Task: estimate the QSGW with the vertex result for Cd7ZnTe8 (space group F-43m).
Answer: Eg (QSGW with vertex corrections) 1.96 eV